Computed values

Formula & Symmetry & Theory & E − E(Pmmn) [meV atom⁻¹] \\
\hline
Ta2O5 & I4/mmm & DFT-PBEsol & 149.8 \\